Simulation summary

Calculations on cleavage on the (001) plane of IrSi in Pnma (MnP-type structure, axes b < a < c, with a stepped cut in a cell of 5.54 × 6.50 Å) with PBEsol on rescaled r2SCAN geometries (remark: not checked against measurements; may be of another magnetic state) yield an ideal work of separation to form two relaxed surfaces in the most favorable configuration found with r2SCAN of 4.57 J/m².

Calculations on near-interfacial V_O in an amorphous La2O3/SiO2 bilayer, both layers amorphous (1.2 Å into the amorphous SiO2 from interface 1, total charge 0, reaction: Si-Si + HF → Si-F + H-Si) with DFT-r2SCAN (remark: one path at one site in one model; may include a change elsewhere in the stack; the products have a lower arrangement; not checked against measurements) yield a final-state energy relative to the isolated neutral site and gas-phase HF of -1.78 eV.

Calculations on a defect pair of B substituting for Mg and Na substituting for Mg in MgO (charge -1, spin 1/2, about Cs symmetry, nucleus: O with 5 Mg at 1.95 to 2.05 Å, 2.75 Å from the atom with the most spin, mean of 2 alike) with PBEsol on HSE06 geometries yield a ¹⁷O isotropic hyperfine coupling constant of -48.9 MHz, an anisotropic part b of the ¹⁷O hyperfine interaction (A∥ = a_iso + 2b) of -3.91 MHz, a nuclear quadrupole coupling constant of ¹⁷O of 1.34 MHz and a Voronoi atomic spin population ρ of 0.039 electrons.

With LAK on r2SCAN geometries, we obtain for an O atom (bonded to 3 Ga; 2.28 Å from the defect) at interstitial H (charge -1; as a hydroxyl; nearest metals Ga at 2.3 Å, Ga at 2.3 Å, Ga at 2.4 Å, Ga at 2.5 Å and Ga at 2.9 Å) in amorphous Ga2O3 (remark: such values missed their lab check; a learned potential made the glass; metals trap two of the electrons; includes a lasting rearrangement of the glass) a ¹⁷O quadrupole coupling constant (C_Q) of 6.15 MHz.

Calculations on the reaction CH3C(O)O* + O* → CH2C(O)O* + OH* on Ir(100) with RPBE//rev-vdW-DF2 (remark: not checked against measurements) yield a reaction energy for separately adsorbed reactants and products of 0.35 eV.

With DFT-PBEsol, we obtain for the band of the bend of CH bonded to two C and N (the higher in wavenumber of 2 such; 2 modes per cell) at the reacting site after the step SiH3(NiPr2) → SiH3* + NiPr2* on bare Ru(0001) (1.0 nm² cell) (remark: such values missed their lab check in r2SCAN+rVV10; the product may have lower forms) an intensity-weighted centroid of the harmonic frequencies of 1264 1/cm.

With DFT-r2SCAN, we obtain for a regular Si-Si bond near the interface of SiO2 on Si(001) (model 3) (1.6 Å into the Si from interface 1, total charge 0, reaction: Si-Si + H2S → Si-SH + H-Si) (remark: one path at one site in one model; an end point may not be fully relaxed; more than one step, with one saddle converged; not checked against measurements) a ΔETS vs. neutral site + H2S(g) of 2.80 eV.

With r2SCAN+rVV10 on rescaled r2SCAN geometries, we obtain for an Ar interstitial defect in TiSi2 in Cmcm, no. 63 (Ar partial pressure 1 bar, compound phases not considered) (remark: not checked against measurements; the lowest interstitial has a host atom off its site, which may take a high barrier to reach; the small cell strains the interstitial, raising its energy) a log₁₀ ceq (dissolved Ar atoms per host atom, T = 100 °C) of -152.3, a log₁₀ ceq (dissolved Ar atoms per host atom, T = 400 °C) of -87.6 and a log₁₀ ceq (dissolved Ar atoms per host atom, T = 800 °C) of -57.5.

Calculations on an O atom (bonded to 1 Ga at 1.97 Å, 1 Zn at 2.09 Å and 2 In at 2.11 to 2.45 Å; 1.2 Å from the defect's centre; 6.8 Å into the amorphous InGaZnO4 from the other interface) at an O vacancy (charge +2; 6.4 Å into the amorphous InGaZnO4 from the interface) in a stack of amorphous Al2O3 film on amorphous InGaZnO4 with r2SCAN ΔSCF on HSE06 geometries (remark: atoms' shifts narrowly missed their lab check; one small model of the interface; includes a wider rearrangement of the stack; atoms move off their sites; the defect has rebonded away from its first site) yield an O 1s core-level shift with respect to the mean binding energy in the interior of a-InGaZnO4 without the defect of 0.97 eV.

Calculations on AlHI2 surface species on a Ni2Al3(10-11) slab with aluminum termination with detailed balance with unit sticking on rev-vdW-DF2 (remark: this method missed its lab check on binding energies) yield a log10(k_des/s⁻¹) at 200 °C of -11.0, a log10(k_des/s⁻¹) at 300 °C of -6.1 and a log10(k_des/s⁻¹) at 400 °C of -2.8.

Calculations on an O atom (bonded to 1 In and 2 Ga; 3.32 Å from the defect) at interstitial H (charge +1; as a hydroxyl; nearest metals Ga at 2.3 Å, Ga at 2.5 Å, Ga at 2.6 Å, In at 2.8 Å and In at 2.9 Å) in amorphous indium-gallium oxide (1:2 In:Ga) with HSE06 on r2SCAN geometries (remark: such values missed their lab check; a learned potential made the glass) yield a ¹⁷O quadrupole coupling constant (C_Q) of 6.17 MHz.

Calculations on an ordered monolayer of the carboxylic acid C13H23F3O2 (R-COOH → RCOO* + ½ H2, R = 12,12,12-trifluorododecyl) on adsorbate-free RuAl(110) (coverage 3.19 molecules nm⁻², 2 per surface cell) with optB88-vdW on rev-vdW-DF2 geometries (remark: not checked against measurements; r2SCAN+rVV10's magnetism here may be an artefact) yield an energy of reaction per attached molecule starting from the unfunctionalised substrate and the gas (negative if downhill) of -2.74 eV.